Simulation summary

optB86b-vdW gives a sheet of HfSe2 (two layers, parallel, Se over Se) an EA of 5.70 eV.